Simulation summary

crystal & symmetry & case & theory & valence band maximum below the vacuum level [eV] \\
\hline
tungsten dichloride dioxide & Cc & nanosheet, 3-layer stack & r2SCAN+rVV10 & 8.34 \\
FInO$_3$Se & P2$_1$/m & (010) surface plane, t$_{film}$ = 10.2 Å & r2SCAN & 7.31 \\